Calculated properties

Crystal	Space group	Theory	Result
BaCuHfO<sub>4</sub>	I4mm	MACE-MPA-0 (machine-learned potential)	formation enthalpy -2.4 eV atom⁻¹
TlCoZrF7	Cmcm	r2SCAN	magnetic moment 0.3 Bohr magnetons per atom